We ran RPBE//rev-vdW-DF2 on PtF₆/PtSi(011), Si-terminated, axes b < a < c (remark: the same calculation in rev-vdW-DF2 missed its lab check; some starts fell apart, so it may be short-lived) and found that its adsorption energy, with more negative values meaning stronger binding is -5.53 eV and its formation energy referenced to solid Pt and gas-phase HF and H₂ is 3.04 eV.

We ran rev-vdW-DF2//r2SCAN+rVV10 on Hf(NEtMe)4 adsorbed on amorphous Si3N4 with 4.3 NH2 and 4.3 NH per nm² (non-dissociative adsorption, θ = 0.43 nm⁻²) (remark: not checked against measurements; partly dissociated, with a bond stretched by over 18%; one small patch, and a learned potential made the glass; the surface is metastable, as it has a lower form; a bond of the surface opens) and found that its Ead (negative values indicate attraction to the surface) is -1.14 eV.

When Te(tBu)2 adsorbed on hydroxylated α-Al2O3(0001), with 15.3 bridging OH per nm² (non-dissociative adsorption, θ = 0.73 nm⁻²) is calculated with rev-vdW-DF2//r2SCAN+rVV10 (remark: not checked against measurements), the Ead (negative values indicate attraction to the surface) is -0.75 eV.

When adsorbed SiCl₄ on Si–Ti-terminated C54-TiSi₂(131) (lattice constants ordered a < b < c) is calculated with optB88-vdW//rev-vdW-DF2 (remark: the same calculation in rev-vdW-DF2 missed its lab check), the adsorption energy, with more negative values meaning stronger binding is -0.89 eV and the reaction energy to form it from the gases HCl, SiH₄ and H₂ is -4.15 eV.

When Zr(NMe2)4 adsorbed on amorphous SiO2 with 4.1 OH per nm² (non-dissociative adsorption, θ = 0.69 nm⁻²) is calculated with rev-vdW-DF2//r2SCAN+rVV10 (remark: the same calculation in r2SCAN+rVV10 missed its lab check; one small patch, and a learned potential made the glass; the surface is metastable, as it has a lower form; at best metastable, as a reacted form is lower in r2SCAN+rVV10), the Ead (negative values indicate attraction to the surface) is -0.87 eV.

When (3-aminopropyl)triethoxysilane adsorbed on amorphous Si2N2O with 1.7 NH2, 3.4 OH and 3.4 NH per nm² (non-dissociative adsorption, θ = 0.85 nm⁻²) is calculated with rev-vdW-DF2//r2SCAN+rVV10 (remark: not checked against measurements; one small patch, and a learned potential made the glass; the surface is metastable, as it has a lower form), the Ead (negative values indicate attraction to the surface) is -1.36 eV.

We ran optB88-vdW//rev-vdW-DF2 on cyclo-C(CH₂CH₃)CH₂CH₂CH₂CH adsorbed on Rh(111) (remark: the same calculation in rev-vdW-DF2 missed its lab check) and found that its adsorption energy, with more negative values meaning stronger binding is -1.43 eV and its formation energy relative to CH₄(g) and H₂(g) is 4.45 eV.

When CH₄/γ-TiAl(110) (Al-terminated) is calculated with optB88-vdW//rev-vdW-DF2 (remark: the same calculation in rev-vdW-DF2 missed its lab check), the adsorption energy, with more negative values meaning stronger binding is -0.14 eV.

We ran r2SCAN+rVV10//rev-vdW-DF2 on CH₃CHCO on Co(0001) (remark: the same calculation in rev-vdW-DF2 missed its lab check) and found that its adsorption energy, with more negative values meaning stronger binding is -1.66 eV and its reaction energy to form it from the gases CH₄, H₂O and H₂ is 3.39 eV.

We ran r2SCAN+rVV10 on AlMe2Cl adsorbed on W(110), with half a layer of O in threefold hollows (2×1) (coverage 0.88 per nm², intact) (remark: not checked against measurements; counts from the monomer, though the vapour can be largely dimers; at best metastable, as a reacted form is lower in r2SCAN+rVV10) and found that its Ead (negative values indicate attraction to the surface) is -1.91 eV.

When GaEt3 adsorbed on Si(100)-(2×1), with one NH2 and one H on each dimer, and every NH2 on the same side of the row (non-dissociative adsorption, θ = 0.85 nm⁻²) is calculated with rev-vdW-DF2//r2SCAN+rVV10 (remark: not checked against measurements), the Ead (negative values indicate attraction to the surface) is -0.98 eV.

When Co(CO)₃(NO) adsorbed on the fluorinated m-HfO₂(-111) surface with a surface F density of 18.3 nm⁻² (non-dissociative adsorption, θ = 0.76 nm⁻²) is calculated with rev-vdW-DF2//r2SCAN+rVV10 (remark: not checked against measurements; the surface is metastable, as it has a lower form), the Ead (negative values indicate attraction to the surface) is -0.41 eV.

We ran r2SCAN+rVV10//rev-vdW-DF2 on C₂H₂ adsorbed on the Si-terminated (112) surface of tetragonal MoSi₂ precovered with Si at 7.3 nm⁻² (simulation cell of 1.24 nm² in the surface plane) (remark: the same calculation in rev-vdW-DF2 missed its lab check on clean surfaces; the surface itself rearranges; the layer rearranges into a lower form than its reference; the search may have missed a lower arrangement of the layer) and found that its adsorption energy, with more negative values meaning stronger binding is -2.78 eV and its adsorption energy relative to that on the clean surface (positive = destabilized) is -0.20 eV.

We ran RPBE on NH₂ on θ-TaN(0001) with a full NH layer in place of the next N layer (non-dissociative adsorption, θ = 1.12 nm⁻²) (remark: not checked against measurements; an idealized termination; at best metastable, as a reacted form is lower in r2SCAN+rVV10; a bond of the surface opens) and found that its Ead (negative values indicate attraction to the surface) is -0.48 eV.

We ran RPBE-D3//r2SCAN+rVV10 on clean MgO(100) with adsorbed HBr (non-dissociative adsorption, θ = 0.71 nm⁻²) (remark: not checked against measurements; at best metastable, as a reacted form is lower in r2SCAN+rVV10) and found that its Ead (negative values indicate attraction to the surface) is -0.27 eV.

When SiH₃OC(CH₃)(CHC(CH₃)(O)) adsorbed on the Si termination of IrSi(011) (unit cell with b < a < c) is calculated with optB88-vdW//rev-vdW-DF2 (remark: the same calculation in rev-vdW-DF2 missed its lab check; a lower, chelated state may have been missed), the adsorption energy, with more negative values meaning stronger binding is -1.78 eV and the formation energy (gas-phase reference states: CH₄, H₂O, SiH₄, H₂) is 3.22 eV.